Simulation summary

r²SCAN+rVV10 predicts that the reaction Hf(NMe2)4 → Hf(NMe2)3* + NMe2* (Hf(NMe2)4 = tetrakis(dimethylamido)hafnium) at a full inhibitor layer of diethyl disulfide (bound by Et2S2 → 2 C2H5S*; 2.7 per nm²) on clean (110) surface of tungsten (1.48 nm² surface unit cell) (remark: the inhibitors move aside, over an unknown barrier) has a net Bader charge of the reacting W atom at the TS of 0.42 e, a net Bader charge of the reacting Hf atom at the TS of 2.37 e and a net Bader charge of the reacting N atom at the TS of -1.18 e.